Computed values

orthorhombic antiperovskite Sr3SiO
functional: r2SCAN with spin–orbit coupling
remark: The undoped crystal's own electrons and holes change the coefficient by 10 μV/K or more up to 10¹⁸ per cm³ at 600 K and up to 10¹⁹ at 900 K, and the second set's often at heavier doping and lower temperature too. Those values hang on the gap, and on giving electrons and holes the same relaxation time. r2SCAN usually makes a gap too narrow. HSE06 gives these bands a gap of 0.71 eV
undoped Seebeck coefficient (300 K): -66 μV/K
undoped Seebeck coefficient (600 K): 7 μV/K
undoped Seebeck coefficient (900 K): -1 μV/K

Ca3Mg2Cu2As4 (space group P-3m1), electrons
functional: HSE06 with spin–orbit coupling
Seebeck coefficient at 600 K (doping 1e+18 per cm³): -611 μV/K
Seebeck coefficient at 600 K (doping 1e+19 per cm³): -414 μV/K
Seebeck coefficient at 600 K (doping 1e+20 per cm³): -221 μV/K
Seebeck coefficient at 600 K (doping 1e+21 per cm³): -92 μV/K

KNaTiO3 (space group C2/c), electron carriers
functional: r2SCAN with spin–orbit coupling
remark: The electrons are so heavy that they may hop rather than move in bands, which the calculation assumes
Seebeck coefficient at 900 K (doping 1e+18 per cm³): -815 μV/K
Seebeck coefficient at 900 K (doping 1e+19 per cm³): -617 μV/K
Seebeck coefficient at 900 K (doping 1e+20 per cm³): -418 μV/K
Seebeck coefficient at 900 K (doping 1e+21 per cm³): -220 μV/K

NiCr2GeO6 (space group R3)
functional: r2SCAN+U
rms displacement at 298 K (O, c): 0.065 Å
rms displacement at 298 K (O, perpendicular to c): 0.061 Å

tetragonal Ru2Si3, electron carriers
functional: r2SCAN with spin–orbit coupling
remark: The undoped crystal's own electrons and holes change the coefficient by 10 μV/K or more up to 10¹⁸ per cm³ at 600 K and up to 10¹⁹ at 900 K, and the second set's often at heavier doping and lower temperature too. Those values, of which some even have their sign reversed, hang on the gap, and on giving electrons and holes the same relaxation time. HSE06 gives these bands a gap of 0.87 eV
Seebeck coefficient at 900 K (doping 1e+18 per cm³): 89 μV/K
Seebeck coefficient at 900 K (doping 1e+19 per cm³): -218 μV/K
Seebeck coefficient at 900 K (doping 1e+20 per cm³): -322 μV/K
Seebeck coefficient at 900 K (doping 1e+21 per cm³): -142 μV/K

HgCdSe2 (space group Pmn21)
functional: r2SCAN+rVV10
remark: without LO-TO splitting
highest zone-center phonon: 189 cm⁻¹

MgGaAlTeSe3 (space group P1)
functional: r2SCAN and r2SCAN+rVV10
largest Pockels coefficient: 4.74 pm/V
largest n3r: 69.6 pm/V
largest n3r over the permittivity along the field: 7.97 pm/V

Ca4NiO6 (space group R-3c), electrons
functional: r2SCAN+U with spin–orbit coupling
highest power factor over relaxation time (300 K): 16 ×10¹⁰ W/(m K² s)
highest power factor over relaxation time (600 K): 28 ×10¹⁰ W/(m K² s)
highest power factor over relaxation time (900 K): 31 ×10¹⁰ W/(m K² s)

ZrNiAl (space group P-62m)
functional: r²SCAN
percent change of axes for 1 percent of volume (a): 0.33
percent change of axes for 1 percent of volume (c): 0.34

Mg3MoN4 (space group C2/m), absolute temperature 300 K
functional: r²SCAN
frequency below which heat is carried (50%): 78 cm-1
frequency below which heat is carried (90%): 172 cm-1

Tb2Te4O11 (space group C2/c), absolute temperature 300 K
functional: r²SCAN
frequency below which heat is carried in 100 nm grains (50%): 49 cm-1
frequency below which heat is carried in 100 nm grains (90%): 187 cm-1

alpha-UO2(OH)2
functional: r2SCAN+rVV10
rms displacement at 298 K (U, a): 0.068 Å
rms displacement at 298 K (U, b): 0.080 Å
rms displacement at 298 K (U, c): 0.075 Å
rms displacement at 298 K (O, a): 0.104 Å
rms displacement at 298 K (O, b): 0.096 Å
rms displacement at 298 K (O, c): 0.111 Å